Within PBEsol, gallium-site aluminum in cubic Ti3Ga in Pm-3n (1/8 substitution) is found to have an energy of substitution of 0.50 eV. A two-dimensional crystal of NbSn3S8 was studied in r²SCAN, where its a-axis length equals 3.598 angstrom, its lattice parameter b equals 12.87 angstrom and its height difference Δz between the highest and lowest atoms equals 3.024 angstrom.